Ni2Se3 (R-3c), (0001) surface, 5.2 Å film | r2SCAN meta-GGA (remark: doubtful: it includes the strain energy of another functional's geometry) | surface energy: 0.4 J m⁻²
Zr2N2O (C2/m), (010) surface, 8.5 Å thick | PET-OMAD-S (machine-learned potential) | surface energy: 1.2 J m⁻²
Al3CuZr3Si2 (P-62m), (10-10) surface, 17.4 Å thick | DFT (PBEsol) | surface energy: 2.0 J m⁻²
ZrTe2 (C2/m), (110) surface, 10.7 Å thick | DFT (PBEsol) | surface energy: 0.7 J m⁻²
PtRh4Ta5 (P4/mmm), (101) surface, 11.2 Å thick | r2SCAN meta-GGA | surface energy: 2.7 J m⁻²
NbYSi (P4/nmm), (100) surface, 5.9 Å thick | r2SCAN+D3(BJ) | surface energy: 2.2 J m⁻²
Sn4Pd (P4/nbm), (100) surface, 12.9 Å thick | HSE06 hybrid DFT (remark: doubtful: it includes the strain energy of another functional's geometry) | surface energy: 0.7 J m⁻²
Ru3Nb2Ti (P4/mmm), (110) surface, 4.3 Å thick | HSE06 hybrid DFT (remark: doubtful: it includes the strain energy of another functional's geometry) | surface energy: 2.4 J m⁻²
Al2Cu2Co (I4mm), (110) surface, 8.4 Å thick | HSE06 hybrid DFT (remark: doubtful: it includes the strain energy of another functional's geometry) | surface energy: 1.0 J m⁻²
BaAsF (Cmcm), (001) surface, 6.5 Å film | optPBE-vdW (remark: doubtful: it includes the strain energy of another functional's geometry) | surface energy: 0.6 J m⁻²
NiZrGe (Pnma), (010) surface, 5.8 Å thick | DFT (PBEsol) | surface energy: 2.3 J m⁻²
Zn2SeTe (Cm), (010) surface, 6.2 Å film | r2SCAN+D4 (remark: doubtful: it includes the strain energy of another functional's geometry) | surface energy: 0.5 J m⁻²
Ga3NiLa (I-4m2), (100) surface, 8.4 Å thick | r2SCAN meta-GGA | surface energy: 1.1 J m⁻²
TiTaCN (R3m), (11-20) surface, 4.6 Å film | BEEF-vdW (remark: doubtful: it includes the strain energy of another functional's geometry) | surface energy: 3.1 J m⁻²
IrTi4Zr (C2/m), (010) surface, 4.5 Å thick | DFT (PBEsol) | surface energy: 1.9 J m⁻²
Cd2MgSe3 (Imm2), (010) surface, 12.8 Å thick | DFT (PBEsol) | surface energy: 0.4 J m⁻²
Al2Ag2Ba (P4/nmm), (100) surface, 4.6 Å thick | HSEsol (remark: doubtful: it includes the strain energy of another functional's geometry) | surface energy: 0.8 J m⁻²
Rh5Zn (P4/mmm), (101) surface, 7.8 Å film | DFT-LDA (remark: doubtful: it includes the strain energy of another functional's geometry) | surface energy: 2.8 J m⁻²
Sn2Pb2SSe3 (P4mm), (110) surface, 9.0 Å thick | PET-OMat-S (machine-learned potential) | surface energy: 0.2 J m⁻²
ScZrRuCo (F-43m), (110) surface, 4.5 Å film | DFT (PBEsol) | surface energy: 1.9 J m⁻²
bcc Ta, (001) surface, 8.2 Å thick | PET-OMAD-S (machine-learned potential) | surface energy: 2.8 J m⁻² [expt.: Ta (Im-3m): mean surface energy = 2.5 J/m² (at the melting point)]
MnFe2Pt8 (C2/m), (100) surface, 13.3 Å film | DFT-LDA (remark: doubtful: it includes the strain energy of another functional's geometry) | surface energy: 2.7 J m⁻²
AlPdBaSi2 (I-4m2), (100) surface, 6.4 Å thick | r2SCAN meta-GGA | surface energy: 0.9 J m⁻²
In2SbTe (P4/mmm), (110) surface, 9.1 Å thick | MACE-MPA-0 (machine-learned potential) | surface energy: 0.2 J m⁻²